Calculated properties

DFT-LDA gives pyrite-type PdSe2 ((110) plane strained biaxially by -1.5%) a N(E) within ~0.4 eV of E_F of 0.574 states/eV per atom, an E_strain of 3.536 meV/atom and a mean in-plane normal stress in the tension-positive convention of -1.873 GPa.

DFT (PBEsol) gives Ni3Ir5Ge4 in Pmm2 a N(E) within ~0.4 eV of E_F of 0.580 states/eV per atom.

DFT (PBE) gives Hf4S5SeTe2 in P3m1 (cell parameters taken from Mo4S5SeTe2) (remark: doubtful) a N(E) within ~0.4 eV of E_F of 0.532 states/eV per atom.

DFT (r2SCAN) predicts that Sn4Co6YLa in P6/mmm (remark: doubtful) has a N(E) within ~0.4 eV of E_F of 0.757 states/eV per atom.

DFT (PBE) predicts that NiMn in P4/mmm (on the lattice of PtMn) has a N(E) within ~0.4 eV of E_F of 0.847 states/eV per atom and a maximum atom-resolved spin moment of 3.591 Bohr magnetons.

DFT (r2SCAN) predicts that ZrW3Se8 in Pmm2 has a N(E) within ~0.4 eV of E_F of 0.263 states/eV per atom.

DFT (PBEsol) predicts that Zn13Sr in Fm-3c (-3% biaxial strain in (001), no Poisson relaxation) has a N(E) within ~0.4 eV of E_F of 0.145 states/eV per atom, an E_strain of 23.25 meV/atom and a mean in-plane normal stress in the tension-positive convention of -7.978 GPa.

optB88-vdW gives NbTa2C3 in P-6m2 (-1% strain applied along the [0001] axis) a N(E) within ~0.4 eV of E_F of 0.435 states/eV per atom.

DFT (PBEsol) gives ZrTaC2 in P-3m1 a N(E) within ~0.4 eV of E_F of 0.258 states/eV per atom.

LDA (VWN) predicts that GaAlHf4 in P4/mcc has a N(E) within ~0.4 eV of E_F of 0.994 states/eV per atom.

DFT (PBE) gives Ni2Co3Si10 in C2/m a N(E) within ~0.4 eV of E_F of 0.225 states/eV per atom.

PBE+D3(BJ) predicts that TiMo2PtS8 in P3m1 (remark: doubtful) has a N(E) within ~0.4 eV of E_F of 0.329 states/eV per atom.

DFT (PBEsol) predicts that L12 PdFe3 (non-spin-polarized) has a N(E) within ~0.4 eV of E_F of 1.867 states/eV per atom and an energy difference E − E(FM start) of 224.9 meV per Fe atom.

optB88-vdW predicts that VBiAs2Br2 in Pmm2 has a N(E) within ~0.4 eV of E_F of 0.433 states/eV per atom and a maximum atom-resolved spin moment of 2.368 Bohr magnetons.

DFT (PBEsol) predicts that NbNiO4 in P2/c (cell parameters taken from FeNbO4) has a N(E) within ~0.4 eV of E_F of 0.410 states/eV per atom, a spin polarization near E_F of 59.14 % and a maximum atom-resolved spin moment of 0.769 Bohr magnetons.

DFT (PBE) predicts that Al4In2N5P in P3m1 ((0001) plane strained biaxially by -1%) has a N(E) within ~0.4 eV of E_F of 0.049 states/eV per atom.

LDA (VWN) gives TiKH3 in Pm-3m (cell parameters taken from KVH3) (remark: doubtful) a N(E) within ~0.4 eV of E_F of 0.667 states/eV per atom.

DFT-LDA predicts that ZnC12 in P6/mmm (cell parameters taken from LiC12) has a N(E) within ~0.4 eV of E_F of 0.162 states/eV per atom.

DFT (r2SCAN) predicts that Fe2HgS4 in Fd-3m has a N(E) within ~0.4 eV of E_F of 0.607 states/eV per atom, a spin polarization near E_F of -93.32 % and a maximum atom-resolved spin moment of 1.048 Bohr magnetons.

DFT (PBEsol) predicts that Zr7C3N4 in C2/m ((001) plane strained biaxially by +0.8%) has a N(E) within ~0.4 eV of E_F of 0.270 states/eV per atom.

SCAN predicts that TiNbCN in Cm has a N(E) within ~0.4 eV of E_F of 0.327 states/eV per atom.

LAK predicts that V2TiHfO8 in Imm2 ((001) plane strained biaxially by +1.6%) has a N(E) within ~0.4 eV of E_F of 0.307 states/eV per atom, a spin polarization near E_F of 99.97 % and a maximum atom-resolved spin moment of 1.093 Bohr magnetons.

DFT (PBE) gives Cu4InAu3Sn4 in P4mm (+0.8% biaxial strain in the (001) plane) a N(E) within ~0.4 eV of E_F of 0.333 states/eV per atom and a mean in-plane normal stress in the tension-positive convention of 0.849 GPa.

LAK predicts that Pt2VSi3 in Pmc21 has a N(E) within ~0.4 eV of E_F of 0.317 states/eV per atom.

DFT (PBE) gives IrMnSi in Pnma a N(E) within ~0.4 eV of E_F of 0.544 states/eV per atom, a spin polarization near E_F of -16.86 % and a maximum atom-resolved spin moment of 3.142 Bohr magnetons. Experiment gives it an ordered moment of 3.8 μB (for Mn, non-collinear cycloidal magnetic structure, neutron scattering).

DFT (PBE) predicts that PtPd2Fe in Fmmm (non-spin-polarized) has a N(E) within ~0.4 eV of E_F of 1.934 states/eV per atom and an energy difference E − E(FM start) of 1066 meV per Fe atom.

vdW-DF-C09 gives Zn2CuO3 in Cm (remark: doubtful) a N(E) within ~0.4 eV of E_F of 0.506 states/eV per atom.

WC predicts that Ti2WSiO8 in Pm has a N(E) within ~0.4 eV of E_F of 0.335 states/eV per atom.

DFT (PBE) gives PbSiGe2 in Cm (P1 order with 50% unlike pairs) a N(E) within ~0.4 eV of E_F of 0.177 states/eV per atom and a ΔE relative to the Cm configuration of 43.57 meV/atom.

DFT (PBE) predicts that NbTiSi4 in C2/m (-0.75% biaxial strain in the (001) plane) has a N(E) within ~0.4 eV of E_F of 0.397 states/eV per atom.

rev-vdW-DF2 predicts that Ge2InSbTe5 in P-3m1 has a N(E) within ~0.4 eV of E_F of 0.233 states/eV per atom.

r2SCAN+D3(BJ) predicts that Sc2TeSe in P3m1 (remark: doubtful: the average over energy may be far from the value at the Fermi level itself, and can even change the other way) has a N(E) within ~0.4 eV of E_F of 0.550 states/eV per atom.